First-principles data

3C-silicon carbide, defect pair of a vacant C site and an O-on-C substitution, 3C polytype, charge +1, spin 1/2, about Cs symmetry, nucleus: C with 4 Si at 1.87 to 2.02 Å, 3.42 Å from the atom with the most spin, mean of 2 alike | PBEsol on HSE06 geometries | carbon-13 contact hyperfine coupling 41.7 MHz | b(¹³C) (where A∥ = a + 2b) 4.08 MHz | local spin population from Voronoi analysis 0.046 electrons